Simulation summary

K2CaSn2S4 in C2/m, +2.4% biaxial strain in the (100) plane | HSE06 hybrid DFT | calculated lowest direct band-gap energy E_dir: 1.651 eV
LaLuO3 in P-6m2 | HSE06+BSE | refractive index at 589 nm including excitonic effects: 1.952
MgZn6Te7 in R3m | PET-OMat-S (machine-learned potential) | G_H: 17.39 GPa | Young's modulus E in the Hill approximation: 45.44 GPa | elastic stiffness coefficient c11: 66.29 GPa | elastic stiffness coefficient c12: 27.30 GPa | elastic stiffness coefficient c13: 22.78 GPa | elastic stiffness coefficient c33: 74.88 GPa
Ba2WO5 in Pnma, +3% uniaxial strain along [001] | r2SCAN meta-GGA | wavenumber of the lowest-lying optical phonon at the Brillouin zone centre (negative if imaginary): 43.62 cm⁻¹ | relative permittivity ε_r (electronic contribution, averaged over directions): 4.194 | long-wavelength index of refraction (isotropic average): 2.048
Ba8PdPtP2 in C2/m | HSE06 hybrid DFT | near-Fermi-level density of states (DOS, window half-width ≈ 0.4 eV): 0.567 states/eV per atom | G_H: 5.07 GPa | Young's modulus E in the Hill approximation: 13.54 GPa | maximum zone-centre phonon frequency ω_max of the modelled cell: 209.9 cm⁻¹ | Poisson's ratio (Hill): 0.335 | polycrystalline P-wave velocity: 2.228 km/s
TlAg2 in Cm, same cell size and shape as Ag2Al | DFT (PBEsol) | near-Fermi-level density of states (DOS, window half-width ≈ 0.2 eV): 0.263 states/eV per atom
Ga3Rh2Ru in P4/mmm | PET-OMat-S (machine-learned potential) | wavenumber of the lowest-lying optical phonon at the Brillouin zone centre (negative if imaginary): 78.02 cm⁻¹
Ga2InAlP3As in Cm | HSE06 hybrid DFT | lattice parameter along the a axis: 7.947 Å | cell length b: 7.958 Å | lattice constant c: 6.881 Å | density: 4.190 g/cm3 | mean distance to the closest neighbouring atom: 2.400 Å | lattice angle β of the conventional cell: 125.1 degrees
V2TiZrO8 in P1 | r2SCAN meta-GGA | density: 4.840 g/cm3 | mean distance to the closest neighbouring atom: 1.848 Å | lattice parameter along the a axis: 4.646 Å | cell length b: 4.951 Å | lattice constant c: 5.506 Å | average distance d_avg from Zr to the 7 nearest atoms: 2.227 Å
Ru2TiGe in P4/mmm | r2SCAN meta-GGA | wavenumber of the lowest-lying optical phonon at the Brillouin zone centre (negative if imaginary): 153.2 cm⁻¹ | direction-averaged CLTE at 300 K: 7.527 ×10⁻⁶ K⁻¹ | heat-capacity-weighted average of the mode Grüneisen parameters at 300 K: 2.004
Ti2HfC3 in P3m1 | HSE06 hybrid DFT | E_f: -0.30 eV/atom
SrGeBr6 in Fm-3m | r2SCAN meta-GGA (remark: without LO-TO splitting) | top zone-centre optical mode: 202 cm⁻¹